First-principles data

crystal, system, theory, remark, result
amorphous 5:1:3 indium-gallium-zinc oxide, "In atom (bonded to 5 O; 2.75 Å from the defect) at interstitial H (charge +1; as a hydroxyl; nearest metals Zn at 2.3 Å, Zn at 2.4 Å, Zn at 2.6 Å, In at 2.8 Å and Zn at 3.0 Å)", r2SCAN meta-GGA, "such values missed their lab check, which had only other elements; a learned potential made the glass", ¹¹⁵In NMR quadrupolar coupling parameter C_Q 185 MHz; η (EFG) 0.76
amorphous indium gallium oxide with an atomic In:Ga ratio of 1:2, "In atom (neighbours O at 2.07, 2.12, 2.14, 2.19 and 2.26 Å; nearest metal Ga at 2.95 Å; 2.86 Å from the defect) at interstitial H (charge +1; as a hydroxyl; nearest metals Ga at 2.5 Å, In at 2.9 Å, In at 2.9 Å, Ga at 3.0 Å and Ga at 3.2 Å)", LAK on r2SCAN geometries, "such values missed their lab check, which had only other elements; a learned potential made the glass; the structure isn't a minimum in HSE06", ¹¹⁵In NMR quadrupolar coupling parameter C_Q 199 MHz; η (EFG) 0.84
amorphous 3:1:2 indium-gallium-zinc oxide, "In atom (bonded to 5 O; to 6 O without the defect; 2.06 Å from the defect) at an O vacancy with one H 2.1 Å away (charge -1; as H on metal; the missing O was bonded to 3 In; the metals nearest to the vacant site are In at 1.8 Å, In at 2.1 Å, In at 2.5 Å, In at 3.7 Å and In at 3.7 Å)", LAK on r2SCAN geometries, "such values missed their lab check, which had only other elements; a learned potential made the glass; the structure isn't a minimum in HSE06; it may ionize in a larger cell; metals trap two of the electrons, and in HSE06 such forms are almost never as stable as charge +1", ¹¹⁵In NMR quadrupolar coupling parameter C_Q 257 MHz
amorphous In-Ga-Zn oxide (In:Ga:Zn = 4:1:1), "In atom (bonded to 6 O; to 5 O without the defect; 3.70 Å from the defect) at an O vacancy (charge 0; the missing O was bonded to 4 In; nearest metals In at 1.8 Å, In at 2.1 Å, In at 2.2 Å, In at 2.8 Å and In at 3.5 Å)", r2SCAN meta-GGA, "such values missed their lab check, which had only other elements; a learned potential made the glass; includes a lasting rearrangement of the glass", ¹¹⁵In NMR quadrupolar coupling parameter C_Q 127 MHz; η (EFG) 0.46
amorphous In2O3 (a-In2O3), "In atom (bonded to 6 O; to 5 O without the defect; 3.72 Å from the defect) at interstitial H (charge -1; as H on metal; nearest metals In at 1.9 Å, In at 2.0 Å, In at 2.8 Å, In at 3.0 Å and In at 3.3 Å)", HSE06 on r2SCAN geometries, "such values missed their lab check, which had only other elements; a learned potential made the glass; usually not the lowest form at this charge", ¹¹⁵In NMR quadrupolar coupling parameter C_Q 186 MHz
amorphous 2:1:3 indium-gallium-zinc oxide, "In atom (bonded to 6 O; 3.04 Å from the defect) at interstitial H (charge -1; as a hydroxyl; nearest metals Ga at 2.3 Å, In at 2.7 Å, Zn at 2.7 Å, In at 2.9 Å and In at 3.0 Å)", HSE06 on r2SCAN geometries, "such values missed their lab check, which had only other elements; a learned potential made the glass; the structure isn't a minimum in HSE06; it may ionize in a larger cell; metals trap two of the electrons, and in HSE06 such forms are almost never as stable as charge +1", ¹¹⁵In NMR quadrupolar coupling parameter C_Q -160 MHz
amorphous indium gallium oxide with an atomic In:Ga ratio of 3:1, "In atom (bonded to 5 O; to 6 O without the defect; 2.49 Å from the defect) at an O vacancy (charge +2; the missing O was bonded to 2 In and 1 Ga; nearest metals Ga at 2.1 Å, In at 2.5 Å, In at 2.7 Å, In at 3.1 Å and In at 3.2 Å)", r2SCAN meta-GGA, "such values missed their lab check, which had only other elements; a learned potential made the glass", ¹¹⁵In NMR quadrupolar coupling parameter C_Q -278 MHz; η (EFG) 0.47
amorphous In-Zn oxide (In:Zn = 2:1), "In atom (bonded to 6 O; 3.72 Å from the defect) at interstitial H (charge -1; as H on metal; nearest metals In at 1.9 Å, In at 2.0 Å, Zn at 2.9 Å, In at 3.1 Å and In at 3.1 Å)", HSE06 on r2SCAN geometries, "such values missed their lab check, which had only other elements; a learned potential made the glass; usually not the lowest form at this charge; the sign means little, as η is near 1", ¹¹⁵In NMR quadrupolar coupling parameter C_Q 209 MHz
amorphous indium gallium oxide with an atomic In:Ga ratio of 1:5, "In atom (bonded to 5 O at 2.06 to 2.41 Å), quenched sample no. 4, free of defects", HSE06 on r2SCAN geometries, "such values missed their lab check, which had only other elements; a learned potential made the glass", ¹¹⁵In NMR quadrupolar coupling parameter C_Q 145 MHz
amorphous 10:1:1 indium-gallium-zinc oxide, "In atom (bonded to 5 O at 2.03 to 2.27 Å), quenched sample no. 7, free of defects", r2SCAN meta-GGA, "such values missed their lab check, which had only other elements; a learned potential made the glass", ¹¹⁵In NMR quadrupolar coupling parameter C_Q 123 MHz; η (EFG) 0.56
amorphous In-Ga oxide (In:Ga = 1:1), "In atom (bonded to 5 O; 3.31 Å from the defect) at an O vacancy with one H 3.7 Å away (charge -1; as H on metal; the missing O was bonded to 1 In and 2 Ga; the metals nearest to the vacant site are In at 1.5 Å, In at 2.0 Å, In at 2.4 Å, In at 3.3 Å and Ga at 3.3 Å)", LAK on r2SCAN geometries, "such values missed their lab check, which had only other elements; a learned potential made the glass; it may ionize in a larger cell; metals trap two of the electrons, and in HSE06 such forms are almost never as stable as charge +1; the sign means little, as η is near 1", ¹¹⁵In NMR quadrupolar coupling parameter C_Q 91 MHz
amorphous indium gallium oxide with an atomic In:Ga ratio of 2:1, "In atom (with a share of the trapped electrons; neighbours O at 2.13, 2.16, 2.23, 2.31 and 2.45 Å; nearest metal Ga at 2.72 Å; 1.86 Å from the defect) at an O vacancy (charge 0; the missing O was bonded to 2 In and 1 Ga; nearest metals Ga at 1.7 Å, In at 1.9 Å, In at 2.4 Å, In at 3.0 Å and Ga at 3.1 Å)", HSE06 on r2SCAN geometries, "such values missed their lab check, which had only other elements; a learned potential made the glass", ¹¹⁵In NMR quadrupolar coupling parameter C_Q 337 MHz; η (EFG) 0.36
amorphous 1:1:4 indium-gallium-zinc oxide, "In atom (bonded to 5 O; 3.18 Å from the defect) at interstitial H (charge +1; as a hydroxyl; nearest metals Zn at 2.4 Å, Zn at 2.5 Å, Zn at 2.5 Å, Zn at 2.7 Å and In at 3.2 Å)", r2SCAN meta-GGA, "such values missed their lab check, which had only other elements; a learned potential made the glass", ¹¹⁵In NMR quadrupolar coupling parameter C_Q 255 MHz; η (EFG) 0.50
amorphous 3:1:1 indium-gallium-zinc oxide, "In atom (bonded to 6 O; 3.55 Å from the defect) at interstitial H (charge -1; as H on metal; nearest metals Zn at 1.6 Å, In at 2.0 Å, In at 2.7 Å, Ga at 3.1 Å and In at 3.4 Å)", LAK on r2SCAN geometries, "such values missed their lab check, which had only other elements; a learned potential made the glass; usually not the lowest form at this charge", ¹¹⁵In NMR quadrupolar coupling parameter C_Q -197 MHz
amorphous In-Ga-Zn oxide (In:Ga:Zn = 3:2:1), "In atom (bonded to 7 O; to 6 O without the defect; 2.65 Å from the defect) at interstitial H (charge +1; as a hydroxyl; nearest metals In at 2.6 Å, In at 2.7 Å, In at 2.7 Å, Ga at 2.8 Å and In at 3.0 Å)", LAK on r2SCAN geometries, "such values missed their lab check, which had only other elements; a learned potential made the glass; the sign means little, as η is near 1", ¹¹⁵In NMR quadrupolar coupling parameter C_Q 276 MHz
amorphous indium zinc oxide with an atomic In:Zn ratio of 5:1, "In atom (bonded to 5 O; 3.94 Å from the defect) at an O vacancy holding two H (charge +2; as one H on metal and a hydroxyl; the missing O was bonded to 3 In; nearest metals In at 1.9 Å, In at 2.2 Å, In at 2.7 Å, In at 3.1 Å and In at 3.3 Å)", HSE06 on r2SCAN geometries, "such values missed their lab check, which had only other elements; a learned potential made the glass", ¹¹⁵In NMR quadrupolar coupling parameter C_Q -200 MHz
amorphous 5:1:6 indium-gallium-zinc oxide, "In atom (bonded to 6 O; 3.99 Å from the defect) at an O vacancy with one H 3.3 Å away (charge -1; as H on metal; the missing O was bonded to 2 In and 2 Zn; the metals nearest to the vacant site are In at 1.6 Å, Zn at 1.8 Å, Zn at 2.0 Å, Zn at 2.3 Å and Zn at 3.6 Å)", LAK on r2SCAN geometries, "such values missed their lab check, which had only other elements; a learned potential made the glass; it may ionize in a larger cell; metals trap two of the electrons, and in HSE06 such forms are almost never as stable as charge +1", ¹¹⁵In NMR quadrupolar coupling parameter C_Q 222 MHz
amorphous 2:3:1 indium-gallium-zinc oxide, "In atom (bonded to 6 O; 2.40 Å from the defect) at interstitial H (charge -1; as a hydroxyl; nearest metals Ga at 2.1 Å, Ga at 2.3 Å, In at 2.4 Å, Zn at 2.7 Å and Zn at 3.2 Å)", HSE06 on r2SCAN geometries, "such values missed their lab check, which had only other elements; a learned potential made the glass; the structure isn't a minimum in HSE06; metals trap two of the electrons, and in HSE06 such forms are almost never as stable as charge +1", ¹¹⁵In NMR quadrupolar coupling parameter C_Q 251 MHz
amorphous indium zinc oxide with an atomic In:Zn ratio of 1:1, "In atom (bonded to 6 O; 3.87 Å from the defect) at an O vacancy with one H 4.1 Å away (charge -1; as H on metal; the missing O was bonded to 2 In and 2 Zn; the metals nearest to the vacant site are Zn at 1.6 Å, In at 1.8 Å, In at 2.5 Å, In at 3.1 Å and Zn at 3.3 Å)", r2SCAN meta-GGA, "such values missed their lab check, which had only other elements; a learned potential made the glass; metals trap two of the electrons, and in HSE06 such forms are almost never as stable as charge +1", ¹¹⁵In NMR quadrupolar coupling parameter C_Q 196 MHz; η (EFG) 0.57
amorphous 2:1:2 indium-gallium-zinc oxide, "In atom (bonded to 5 O; 3.20 Å from the defect) at interstitial H (charge -1; as H on metal; nearest metals In at 1.8 Å, In at 2.0 Å, Zn at 2.4 Å, Zn at 2.7 Å and In at 3.2 Å)", LAK on r2SCAN geometries, "such values missed their lab check, which had only other elements; a learned potential made the glass; usually not the lowest form at this charge", ¹¹⁵In NMR quadrupolar coupling parameter C_Q -114 MHz